First-principles data

formula	case	theory	remark	initial-state chemical shift of the Ga 1s binding energy from its mean in the defect-free film [eV]	initial-state Ga 1s core-level shift (CLS) from the same atom's binding energy in the pristine structure [eV]
amorphous InGaZnO4	Ga atom (bonded to 4 O; 3.22 Å from the defect) at interstitial H (charge -1; as H on metal; nearest metals Zn at 1.8 Å, In at 2.0 Å, Ga at 2.8 Å, Ga at 3.1 Å and In at 3.2 Å)	DFT (r2SCAN)	not checked against measurements; a learned potential made the glass; usually not the lowest form at this charge; without the cell's charged background, about 0.2 eV higher per unit of positive charge; with the core hole its sign may differ	-0.12	0.30